rhombohedral diantimony tritelluride, S dopant on a Te site, Wyckoff position 6c, coordinated by 3 Sb at an average distance of 3.00 Å by HSE06 -> distance from the S atom to its nearest neighbour, Sb (charge 0) 2.66 Å, displacement of the S atom from the lattice site (charge 0) 0.49 Å